Calculations on an O atom (bonded to 1 Ga and 2 Zn; 3.00 Å from the defect) at an O vacancy holding one H (charge +1; as H on metal; the missing O was bonded to 1 Ga and 3 Zn; nearest metals Ga at 1.8 Å, Zn at 2.1 Å, Zn at 2.4 Å, Zn at 2.5 Å and In at 3.2 Å) in amorphous In-Ga-Zn oxide (In:Ga:Zn = 3:2:1) with DFT-r2SCAN (remark: such values missed their lab check; a learned potential made the glass) yield a NQCC C_Q for ¹⁷O of 4.31 MHz and an asymmetry η_Q of the quadrupole coupling tensor of 0.47.